Compound & Case & Theory & Net spin on all the Hf atoms [electrons] & Net spin on all the O atoms [electrons] & Net spin on all the Os atoms [electrons] \\
\hline
monoclinic hafnium(IV) oxide & substitutional Os impurity at the Hf site, charge -1, spin 1/2, about C1 symmetry & DFT-HSE06 & 0.01 & 0.17 & 0.82 \\